Calculated properties

## fluorite-type SiO₂ (space group Fm-3m)
non-SCC DFTB (tight binding) results
energy relative to the C2221 structure: 1589 meV/atom

## orthorhombic ErEu₂Si₄ (space group Cmcm)
PBE+U results
lattice constant a: 4.202 Å
lattice constant b: 10.94 Å
lattice constant c: 13.50 Å

## 2H-CuGaO₂ (space group P6₃/mmc), -1.5% isotropic strain within the (0001) plane
PBE results
energy relative to the unstrained cell: 4.686 meV/atom
mean in-plane stress, positive in tension: -4.187 GPa

## Zr₄SSe₇, sheet, ε_biax = -1.5% in plane
r2SCAN results
energy relative to the unstrained cell: 5.228 meV/atom
mean in-plane stress, positive in tension: -1.384 N/m